formula, space group, case, theory, remark, result
rhombohedral MgLu2TiO6(11-20), "R-3, rhombohedral", 10.9-Å-thick slab, BEEF-vdW, -, "calculated direct gap E_g,dir 3.253 eV"
Mg4Pt2PdAg, R-3m, "neutral Pd vacancy, 32-atom cell", DFT (r2SCAN), -, average outward displacement of the defect's nearest neighbors -0.056 Å; displacement d_max of the most displaced host atom 0.084 Å
PdNi5Se8, I-4m2, "neutral Se-on-Ni antisite (6-fold site), 28-atom cell, from the pure elements", hybrid DFT (HSE06), doubtful: it includes the strain energy of another functional's geometry, ΔE_f 2.65 eV
rhombohedral Cd6HgTe7, "R3m, rhombohedral", "neutral Te vacancy (site 3 of 7), 42-atom cell, chemical potentials of the pure elements", MACE-MPA-0 (machine-learned potential), -, ΔE_f 2.52 eV
orthorhombic YTiNO2, "I2_12_12_1, orthorhombic", "neutral N vacancy, 40-atom host supercell", hybrid DFT (HSE06), -, calculated widest band gap in the vicinity of the Fermi level 1.178 eV; calculated electronic gap between occupied and empty levels 0.000 eV
monoclinic Co2Pt5Ni5, "C2/m, monoclinic", "Ga substituting for Pt (next to 8 Ni and 4 Pt), 1 of 15 replaced", DFT (r2SCAN), -, substitution energy -1.10 eV
hexagonal RuCo2Ni(11-20), "P-6m2, hexagonal", 7.7-Å-thick slab, DFT (PBEsol), -, density of states N(E) averaged over approximately E_F ± 0.2 eV 1.555 states/eV per atom; spin polarisation near the Fermi level -39.77 %; largest single-site spin moment (m_max) 1.815 μB
tetragonal NbWMo3(110), "I4mm, tetragonal", 6.7-Å-thick slab, hybrid DFT (HSE06), -, calculated band gap E_g 0.00 eV
β-B2O3, -, "H substituting for O (3-fold site), 1 of 18 replaced", DFT (r2SCAN), -, total spin magnetic moment of the cell 1 μB; largest single-site spin moment (m_max) 0.102 μB
RaIn2P2, P63/mmc, "neutral P interstitial, 30-atom cell, from the pure elements", DFT (PBEsol), -, ΔE_f 2.88 eV
trigonal Mn2Ga2Se5, "P-3m1, trigonal", "two-dimensional crystal, 1L nanosheet", r2SCAN+rVV10, not the ground state; doubtful, spin polarisation near the Fermi level 72.37 %
TmZnSn2, P4/nmm, "(101) surface, 4.0 Å film", DFT (PBEsol), -, density of states N(E) averaged over approximately E_F ± 0.2 eV 2.385 states/eV per atom; spin polarisation near the Fermi level -83.24 %; largest single-site spin moment (m_max) 1.237 μB
SrMg2InSn, I4mm, -, DFT (PBEsol), -, V/N 27.3 Å^3/atom
hexagonal CaZnPH, "P6_3mc, hexagonal", "neutral H vacancy, 32-atom host supercell", r2SCANh, -, calculated electronic gap between occupied and empty levels 0.661 eV; total spin magnetic moment of the cell 1 μB; largest single-site spin moment (m_max) 0.105 μB
Sc2AsSe, R-3m, -, DFT (r2SCAN), -, lattice parameter a 3.862 Å; cell length c 19.06 Å; volumetric mass density 4.935 g cm⁻³; mean nearest-neighbor separation 2.712 Å; minimum interatomic distance 2.685 Å
Hf2Mo4CN5, C2, "neutral Mo vacancy (site 2 of 2), 36-atom cell, from the pure elements", hybrid DFT (HSE06), doubtful: it includes the strain energy of another functional's geometry, ΔE_f 1.20 eV